{"compound": "SrCa3F8", "space_group": "Pm-3m", "method": "DFT-LDA", "formation energy referenced to the Fm-3m phases of CaF2 and SrF2 [meV atom⁻¹]": 12.86}